a-InGaZnO4 model prepared by cooling at 270 K/ps, Ga atom (bonded to 4 O; 3.80 Å from the defect) at an O vacancy (charge 0; the missing O was bonded to 2 In, 1 Ga and 1 Zn; nearest metals Ga at 1.6 Å, In at 1.9 Å, Zn at 2.0 Å, In at 2.3 Å and In at 3.6 Å) / r2SCAN (remark: not checked against measurements; a learned potential made the glass; with the core hole its sign may differ) / initial-state chemical shift of the Ga 1s binding energy from its mean in the defect-free film: -0.01 eV / initial-state Ga 1s core-level binding energy shift relative to the same atom in the defect-free structure: 0.07 eV